Q: What does r²SCAN give for the recoil ejection of W from the surface of clean W(110) (kick along the outward normal to the W atom, which has 10 W-W bonds to the surface and is outermost, 0.85 nm² cell at 0 K)?
A: The mean length of its W-W bonds to the surface (before the kick) is 2.88 Å, the Bader charge of the kicked W (before the kick) is -0.06 e and the mean Bader charge of the W bonded to it (before the kick) is -0.01 e.